Simulation summary

r2SCAN meta-GGA predicts that the (0001) surface of SrAu5 in P6/mmm (ending in SrAu2 over 3 Au and, on the other side, ending in 3 Au over SrAu2) has an average surface energy of 0.90 J m⁻² and a mean tensile surface stress τ (in-plane average) of 1.6 N/m. r2SCAN meta-GGA predicts that the (100) surface of V6GeSb in Pm-3 (ending in V over V2Ge and, on the other side, ending in V2Sb over V) has an average surface energy of 2.22 J m⁻² and a mean tensile surface stress τ (in-plane average) of 2.8 N/m. r2SCAN meta-GGA predicts that a (001) slab of Zr3InC in Cmcm, #63 (ZrIn termination above Zr and, on the other side, Zr termination above C) has an average surface energy of 1.81 J m⁻² and a mean tensile surface stress τ (in-plane average) of 2.7 N/m. r2SCAN meta-GGA gives a (10-11) slab of ZrNb3Sn2C2 in P3m1, #156 (Sn termination above Nb and C and, on the other side, Zr termination above C) an average surface energy of 1.73 J m⁻² and a mean tensile surface stress τ (in-plane average) of 2.4 N/m. r2SCAN meta-GGA gives a (111) slab of half-Heusler MgPdSb in F-43m, #216 (Sb termination above Pd and, on the other side, Mg termination above Pd) an average surface energy of 0.91 J m⁻² and a mean tensile surface stress τ (in-plane average) of -1.1 N/m. r2SCAN meta-GGA gives a (001) slab of YCuSb2 in P4/nmm, #129 (2 Sb termination above Y and, on the other side, Y termination above Sb) an average surface energy of 0.93 J m⁻² and a mean tensile surface stress τ (in-plane average) of -0.1 N/m. r2SCAN meta-GGA predicts that a (001) slab of BaPd2Sb2 in P4/nmm, #129 (Pd termination above 2 Sb and, on the other side, Ba termination above Sb) has an average surface energy of 0.85 J m⁻² and a mean tensile surface stress τ (in-plane average) of 0.1 N/m. r2SCAN+rVV10 gives a (110) slab of Ag2CdSiTe2Se2 in C2, #5 (half a layer of Cd termination above Te and, on the other side, half a layer of Cd termination above Se) an average surface energy of 0.44 J m⁻², an occupied surface-state energy relative to the VBM of 0.20 eV and a mean tensile surface stress τ (in-plane average) of 0.0 N/m.